* monoclinic NiPt (space group C2/m): DFT-r2SCAN electric field gradient asymmetry η at the nickel nucleus 0.16, principal EFG component V$_{zz}$ at the Pt site -3.81 ×10²¹ V/m², electric field gradient asymmetry η at the platinum nucleus 0.59
* monoclinic Cu$_2$H$_2$NaO$_{10}$Se$_2$ (space group C2/m): DFT-r2SCAN electric field gradient asymmetry η at the copper nucleus 0.10
* C15H12AuNO2 (space group P-1): r2SCAN+rVV10 electric field gradient asymmetry η at the nitrogen nucleus 0.57, principal EFG component V$_{zz}$ at the Au site -92.7 ×10²¹ V/m², electric field gradient asymmetry η at the gold nucleus 0.11
* tetragonal Ir$_5$Si$_2$SnY$_2$ (space group P4/mbm): DFT-r2SCAN electric field gradient asymmetry η at the silicon nucleus 0.41
* orthorhombic MoPtSi (space group Pnma): DFT-r2SCAN electric field gradient asymmetry η at the silicon nucleus 0.00
* Ti2Ni9Pt (space group P4/mmm): DFT-r2SCAN electric field gradient asymmetry η at the titanium nucleus 0.00, absolute value of the nuclear quadrupole coupling constant of titanium 0.244 MHz, highest nuclear quadrupole resonance frequency of titanium 0.052 MHz, principal EFG component V$_{zz}$ at the Pt site -3.06 ×10²¹ V/m², electric field gradient asymmetry η at the platinum nucleus 0.00
* monoclinic AgCa$_8$Zn$_2$ (space group C2/m): DFT-r2SCAN electric field gradient asymmetry η at the silver nucleus 0.59
* orthorhombic AuPd$_2$Ta (space group Pmmm): DFT-r2SCAN electric field gradient asymmetry η at the tantalum nucleus 0.44
* orthorhombic F$_6$HgPb$_2$ (space group Immm): DFT-r2SCAN electric field gradient asymmetry η at the lead nucleus 0.05, principal EFG component V$_{zz}$ at the Hg site 5.67 ×10²¹ V/m², electric field gradient asymmetry η at the mercury nucleus 0.84, absolute value of the nuclear quadrupole coupling constant of mercury 53.0 MHz, highest nuclear quadrupole resonance frequency of mercury 29.5 MHz
* orthorhombic AuLaPd$_2$ (space group Pmma): DFT-r2SCAN electric field gradient asymmetry η at the lanthanum nucleus 0.50, principal EFG component V$_{zz}$ at the Au site -14.3 ×10²¹ V/m², electric field gradient asymmetry η at the gold nucleus 0.05
* Sr3CaAu4 (space group Im-3m): DFT-r2SCAN electric field gradient asymmetry η at the gold nucleus 0.00, absolute value of the nuclear quadrupole coupling constant of gold 90.8 MHz, highest nuclear quadrupole resonance frequency of gold 45.4 MHz
* tetragonal IrNiTa$_2$ (space group P4/mmm): DFT-r2SCAN electric field gradient asymmetry η at the tantalum nucleus 0.68